Calculated properties

vdW-DF-cx gives ZrSnGeSiO8 (P-1) (remark: doubtful: it includes the strain energy of another functional's geometry) an energy of mixing ΔE_mix (reference states: SnGe2SiO8 and Zr2SnSiO8, both in space group P-1) of 1.070 meV atom⁻¹.